orthorhombic ScCrO2Br2 [Pmm2] | r²SCAN+U+rVV10 | average Bader volume per Sc atom 8.9 Å³ | average Bader volume per Cr atom 8.9 Å³ | average Bader volume per O atom 13.1 Å³ | average Bader volume per Br atom 34.2 Å³
orthorhombic Y3Ni4Sn4 [Immm] | DFT-r2SCAN | N_4d(E_F) of Y in states/(eV·Y atom) 0.72 | N_3d(E_F) of Ni in states/(eV·Ni atom) 0.66 | N_5s(E_F) of Sn in states/(eV·Sn atom) 0.024 | N_5p(E_F) of Sn in states/(eV·Sn atom) 0.47
tetragonal K2SnCl6 | r²SCAN+rVV10 | electron occupation of the 3p subshell per potassium atom 6.0 | K 3p-band center vs. VBM (occupied states) -11.30 eV | electron occupation of the 5s subshell per tin atom 1.0 | Sn 5s-band center vs. VBM (occupied states) -7.57 eV | electron occupation of the 5p subshell per tin atom 1.8 | electron occupation of the 3p subshell per chlorine atom 5.5
monoclinic Na2Sr2MoO6 [C2/m] | r²SCAN shifted to the HSE06 gap | refractive index (589 nm, 5° from c) 1.90 | refractive index (589 nm, nearly ⊥ bc plane) 1.98 | refractive index n along [010] at λ = 589 nm 2.03
AgIn2SbTe2 [Cmc21] | r²SCAN+rVV10 | nearest-neighbour bond length d(Ag–Sb) 2.69 Å | nearest-neighbour bond length d(In–Sb) 2.75 Å | nearest-neighbour bond length d(Ag–Te) 2.81 Å
tetragonal Sr2NiCuN [P4/mmm] | DFT-r2SCAN | electron occupation of the 3d subshell per nickel atom 8.7 | centroid of the occupied Ni 3d PDOS (E_F = 0) -2.26 eV | electron occupation of the 3d subshell per copper atom 9.9 | centroid of the occupied Cu 3d PDOS (E_F = 0) -2.84 eV | electron occupation of the 2p subshell per nitrogen atom 4.6 | centroid of the occupied N 2p PDOS (E_F = 0) -3.95 eV
orthorhombic BaPmAgTe3 [Cmcm] | r²SCAN+rVV10 | electron occupation of the 4d subshell per silver atom 9.9 | Ag 4d-band center vs. VBM (occupied states) -4.31 eV | electron occupation of the 5p subshell per barium atom 6.0 | Ba 5p-band center vs. VBM (occupied states) -13.50 eV | electron occupation of the 5d subshell per promethium atom 2.0 | electron occupation of the 5s subshell per tellurium atom 1.8
tetragonal CoRhAl2 [P4/mmm] | DFT-r2SCAN | 400–700 nm absorption cross section per volume of a sphere in water in the small-particle limit 18 μm²/μm³ | 700–1350 nm absorption cross section per volume of a sphere in water in the small-particle limit 6.7 μm²/μm³
monoclinic C12H18N4O6 [P21/c] | r²SCAN+rVV10 | energy above the convex hull 326 meV per atom | energy of cohesion 4.53 eV per atom | crystal density 1.45 g cm⁻³
CaCuPu2O8 [Cmmm] | r²SCAN+U | calculated energy band gap 0.99 eV
tetragonal HoSe2 [P4/nmm] | DFT-r2SCAN | modulus of rigidity (G) 40.0 GPa | Young modulus 104 GPa | ν 0.30 | crystal density 7.94 g cm⁻³ | bulk modulus 84.9 GPa | universal anisotropy factor A_U 0.27
rhombohedral Ca3HgI8 [R-3m] | r²SCAN+rVV10 | energy above the convex hull 23 meV per atom | energy of cohesion 3.03 eV per atom | crystal density 4.69 g cm⁻³ | formation enthalpy with spin-orbit coupling -1.430 eV per atom
Y2AuAl3 [Cm] | DFT-r2SCAN | V/N 21.0 Å³/atom
TiNb2Pt [Ama2] | DFT-r2SCAN | CIELAB lightness L* 86 | CIELAB a* -1 | CIELAB b* 3 | CIELAB chroma 3
NaMgP [P4/nmm] | DFT-HSE06 | calculated E_g^dir 2.42 eV | calculated band gap with SOC 2.41 eV
orthorhombic YAg4Si2 [Cmmm] | DFT-r2SCAN | C44 53.9 GPa | C55 50.3 GPa | C66 47.7 GPa